Simulation summary

Sn on Ga's site with added H near the interface of amorphous Al2O3 on amorphous InGa3Zn2O8, 0.7 Å into the amorphous InGa3Zn2O8 from interface 1 / TASK (remark: one site in one model; a metastable level in HSE06; the glass itself may hold the carrier; an unsure charge correction; the same calculation in HSE06 missed its lab check) / (+2/+1) charge transition level above the VBM of amorphous InGa3Zn2O8: 2.25 eV
amorphous SiO2 surface bearing 4.1 OH groups per nm², reaction C6H15OSi* + H* → C6H16OSi at a full inhibitor layer of butyl(dimethylamino)dimethylsilane (bound by SiMe2(nBu)(NMe2) + H* → SiC6H15* + C2H7N; 2.1 per nm²), supercell area of 1.45 nm² / transition-state theory on optB88-vdW//r2SCAN+rVV10 (remark: r2SCAN+rVV10 missed its lab check on layers' densities and losses; one patch of a glass that a learned potential made; the slab has a lower form; with estimated vibrations) / Arrhenius activation energy of the gaseous product's desorption step, 250 °C: 1.21 eV / log10 of the rate coefficient for desorption of the gaseous product in s⁻¹ at 250 °C: 6.3
bare W(110), reaction Mo(NtBu)2(NMe2)2 → Mo(NtBu)(NMe2)2* + NtBu* (Mo(NtBu)2(NMe2)2 = bis(tert-butylimido)bis(dimethylamido)molybdenum) at a full inhibitor layer of butylphosphonic acid (bound by BuPO3H2 → PC4H10O3* + ½ H2; 5.4 per nm²), less one molecule per cell,, 1.48 nm² cell, gas at 10 Pa / transition-state theory on r2SCAN+rVV10 (remark: not checked against measurements; a surface atom is drawn up, over an unknown barrier; from a constrained structure, not a true saddle; the final products' energy is unknown; the reference layer relaxed to a lower form; the top may be a constrained point on the way into the layer; with estimated vibrations) / log₁₀ of the net reaction rate per surface site (s⁻¹) at 150 °C, side reactions ignored: -113.2 / log₁₀ of the net reaction rate per surface site (s⁻¹) at 250 °C, side reactions ignored: -92.8 / log₁₀ of the net reaction rate per surface site (s⁻¹) at 350 °C, side reactions ignored: -79.0
clean Co(0001) surface, tricarbonyl(trimethylenemethane)ruthenium adsorbed on a full inhibitor layer of acetic acid (bound by AcOH → C2H3O2* + ½ H2; 6.8 per nm²), less one molecule per cell,, supercell area of 1.47 nm² / optB88-vdW//r2SCAN+rVV10 (remark: not checked against measurements) / non-dissociative adsorption energy (negative if bound): -0.86 eV